B3LYP-D4/C-PCM predicts that the third transition state in the aqueous cleavage of the Al-P bond of Al(OH)2(H2O)-PH2 (a cluster model of AlP) by H3PO4 (3 further explicit waters, etchant at 1 mol/L, a path on which the metal first binds the new group; at this point: H transfer) has an internuclear distance of the scissile Al–P bond to the leaving group of 2.481 Å and an abs(ν_imag) of 1196 1/cm.

B3LYP-D4/C-PCM predicts that the intermediate in the aqueous cleavage of the Al-P bond of AlCl₂(H₂O)-PH₂ (a cluster model of AlP) by water (3 further explicit waters, in pure water, hydrolysis; at this point: with the bond whole and no new group other than water on the metal) has an internuclear distance of the scissile Al–P bond to the leaving group of 2.600 Å.